Simulation summary

monoclinic ZrO$_{2}$ (P2$_{1}$/c), mercury-on-zirconium substitution, charge -2, atom: O with 2 Zr at 1.97 to 2.08 Å and 1 Hg at 2.22 Å, 2.2 Å from the defect
functional: DFT-r2SCAN
Bader charge of O (ground state): -1.22 e
change in the Bader charge of O (from the perfect crystal): 0.08 e